Computed values

We ran HSE06 hybrid DFT on Ca2PI (space group R-3m) and found that its theoretical band gap is 2.42 eV.